## wurtzite BeSe in P63mc
revPBE+D3(BJ) results
volume: 16.4 Å³ per atom